Calculated properties

[Sn(CH2N5)(OH)(H2O)2] dissolved in water, distorted seesaw, singlet, ligand bound by 1 ring N; ligand, in any protonation state: 5-aminotetrazolate by B3LYP-D4/C-PCM with no outer waters => O-H bond distance (most positive H) 0.971 angstrom, E_ZPE 300.5 kJ mol⁻¹, tin coordination number (CN) 4
[Hf(C2H4NO2)2(OH)3]- (solvent: water), pentagonal bipyramidal, singlet, ligand bound by 2 amine N and 2 carboxyl O; ligand, in any protonation state: glycinate by B3LYP-D4/C-PCM with no outer waters => O-H bond distance (most positive H) 0.965 angstrom, E_ZPE 464.6 kJ mol⁻¹, hafnium coordination number (CN) 7
Co(C10H12N2O8)(OH)³⁻ ion in water solution, distorted octahedral, quartet, ligand bound by 2 amine N and 3 carboxyl O; ligand, in any protonation state: ethylenediaminetetraacetate by B3LYP-D4/C-PCM with no outer waters => O-H bond distance (most positive H) 0.967 angstrom, E_ZPE 653.2 kJ mol⁻¹, cobalt coordination number (CN) 6
[Zr(C9H6NO)(OH)3(H2O)] dissolved in water, distorted octahedral, singlet, ligand bound by 1 phenolic O and 1 ring N; ligand, in any protonation state: 8-hydroxyquinolinate by B3LYP-D4/C-PCM with no outer waters => O-H bond distance (most positive H) 0.971 angstrom, E_ZPE 498.9 kJ mol⁻¹, zirconium coordination number (CN) 6